m-zirconium oxide, V<sub>O</sub>-Nb<sub>Zr</sub> pair, charge -1, spin 1, on the O site with 4 Zr at a mean 2.21 Å, about C1 symmetry, nucleus: Zr with 7 O at 2.05 to 2.29 Å, 3.43 Å from the atom with the most spin; HSE06 (remark: not checked against measurements); ⁹¹Zr quadrupole coupling constant C<sub>Q</sub> -20.0 MHz; EFG asymmetry parameter η 0.73